Simulation summary

Fe1 Ge1 Rh2, film with its surfaces parallel to the (100) planes, thickness: approx. 8 Å, indexing: ordered cell, substitution: Ru for outermost Fe | r2SCAN | density of states within about 0.2 eV of the Fermi level 0.652 states/eV per atom | spin polarisation near the Fermi level -2.05 % | largest spin moment on one atom 3.353 μB
Al1 Ni3 [Pmmn], (100)-oriented surface, d_slab = 4.0 Å | MS-PBEl | density of states within about 0.2 eV of the Fermi level 1.497 states/eV per atom
Al4 Cu1 Mo1 [P4/mmm], (101)-oriented surface, d_slab = 13.5 Å | PBEsol (remark: doubtful: the cells may differ in a second way, such as a distortion that only some of them made, so their differences needn't come from the stated change) | density of states within about 0.2 eV of the Fermi level 0.534 states/eV per atom
NbPt3Al2 [P4/mmm], (110) surface, 8.0 Å film | PBEsol | density of states within about 0.2 eV of the Fermi level 0.599 states/eV per atom
Co1 Mn2 Zn1 [P4mm], (110)-oriented surface, d_slab = 4.0 Å | PBEsol | density of states within about 0.2 eV of the Fermi level 1.252 states/eV per atom | spin polarisation near the Fermi level -27.34 % | largest spin moment on one atom 3.158 μB
L12 FePd3, (311)-oriented surface, d_slab = 4.6 Å | PBEsol | density of states within about 0.2 eV of the Fermi level 0.748 states/eV per atom | largest spin moment on one atom 3.352 μB
Mo6 Ta1 Ti2 [C2/m], (010)-oriented surface, d_slab = 13.2 Å | optB88-vdW | density of states within about 0.2 eV of the Fermi level 0.947 states/eV per atom
MgAuZn2 [I4/mmm] | HSE06 | density of states within about 0.2 eV of the Fermi level 0.164 states/eV per atom | mean Fermi velocity 12.58 10⁵ m/s
NbRh3 [Pm-3m], (311) surface, 3.5 Å film | r2SCAN | density of states within about 0.2 eV of the Fermi level 1.369 states/eV per atom
ordered Zr0.5Ti0.5As [P-3m1], (11-20)-oriented surface, d_slab = 9.2 Å | SG4 | density of states within about 0.2 eV of the Fermi level 0.663 states/eV per atom
La1 Sb2 [P4/nmm] | LDA | density of states within about 0.2 eV of the Fermi level 0.843 states/eV per atom
Cu1 Ge2 Mg3 Sc3 [P-62m] | vdW-DF-C09 | density of states within about 0.2 eV of the Fermi level 0.390 states/eV per atom
Co1 Fe2 Mn3 [Cmm2] | r2SCAN (remark: doubtful: it relaxed to a cell whose proportions differ from the given one's by over 8%) | density of states within about 0.2 eV of the Fermi level 0.753 states/eV per atom | spin polarisation near the Fermi level -60.96 % | largest spin moment on one atom 3.723 μB
Ag2 Cu1 Sn1 Te4 [I-42m], (100)-oriented surface, d_slab = 15.3 Å | r2SCAN | density of states within about 0.2 eV of the Fermi level 0.429 states/eV per atom
Al1 Zn1 Zr2 [I4/mmm], (100)-oriented surface, d_slab = 6.4 Å | r2SCAN | density of states within about 0.2 eV of the Fermi level 0.954 states/eV per atom
Bi1 In2 Ni1 Pd1 [P3m1], (11-20)-oriented surface, d_slab = 4.5 Å | PBEsol | density of states within about 0.2 eV of the Fermi level 0.708 states/eV per atom
Hf2TaC2N [P3m1], (11-20) surface, 4.8 Å film | HSE06 | density of states within about 0.2 eV of the Fermi level 0.296 states/eV per atom
Hf2 Ir1 O8 W1 [Cmm2], (100)-oriented surface, d_slab = 10.2 Å | HISS (remark: doubtful: the run may have ended in a false, metastable or unconverged electronic or spin state) | density of states within about 0.2 eV of the Fermi level 0.259 states/eV per atom
TaNbC2 [P4/nmm] | r2SCAN | density of states within about 0.2 eV of the Fermi level 0.320 states/eV per atom
Hf2 Ru1 [P4/mmm], (101)-oriented surface, d_slab = 12.3 Å | r2SCAN+SOC | density of states within about 0.2 eV of the Fermi level 0.768 states/eV per atom
RuO2 [P42/mnm] | r2SCAN | density of states within about 0.2 eV of the Fermi level 0.510 states/eV per atom
Cs2TlMnCl6 [Fm-3m], (110) surface, 11.2 Å film | r2SCAN | density of states within about 0.2 eV of the Fermi level 0.157 states/eV per atom | spin polarisation near the Fermi level 100 % | largest spin moment on one atom 4.364 μB
Co3Pt2Al [P4/mmm], (110) surface, 7.6 Å film | PBEsol | density of states within about 0.2 eV of the Fermi level 1.343 states/eV per atom | spin polarisation near the Fermi level -56.87 % | largest spin moment on one atom 2.037 μB
Ni1 Ru1 W2 [I4/mmm], (100)-oriented surface, d_slab = 7.6 Å | r2SCAN+rVV10 | density of states within about 0.2 eV of the Fermi level 0.770 states/eV per atom
Ir8 Mg1, film with its surfaces parallel to the (110) planes, t_film ≈ 12 Å, surface ∥ parent {100}_cubic | r2SCAN | density of states within about 0.2 eV of the Fermi level 1.058 states/eV per atom
Mo1 Rh2 Zn1 [P4/mmm], (110)-oriented surface, d_slab = 3.9 Å | TM | density of states within about 0.2 eV of the Fermi level 1.200 states/eV per atom
Co6 Hf1 Si6 [P6/mmm], (10-11)-oriented surface, d_slab = 11.0 Å | r2SCAN | density of states within about 0.2 eV of the Fermi level 0.528 states/eV per atom
La1 Pd1 Si1 Zn2 [Imm2], (010)-oriented surface, d_slab = 8.6 Å | HSE06 (remark: doubtful) | density of states within about 0.2 eV of the Fermi level 0.402 states/eV per atom
HfNi2As2 [P-3m1] | r2SCAN+rVV10 | density of states within about 0.2 eV of the Fermi level 0.543 states/eV per atom
Sb1 Sc1 Se1 [P4/nmm] | LDA | density of states within about 0.2 eV of the Fermi level 0.455 states/eV per atom
Co3 Mn1 [I4/mmm], (100)-oriented surface, d_slab = 3.5 Å | r2SCAN | density of states within about 0.2 eV of the Fermi level 0.547 states/eV per atom | spin polarisation near the Fermi level -69.00 % | largest spin moment on one atom 3.998 μB
Ti1 V5 [Cmmm], (100)-oriented surface, d_slab = 8.6 Å | r2SCAN | density of states within about 0.2 eV of the Fermi level 1.517 states/eV per atom